DFT results

We ran SCAN+rVV10 on Hf₃Te₂ in #139 (+3% axial strain in the [100] direction) and found that its mean atomic volume is 24.8 Å^3/atom.
When Fe₂LiSi in #225 is calculated with DFT-r2SCAN (remark: doubtful), the mean atomic volume is 11.7 Å^3/atom.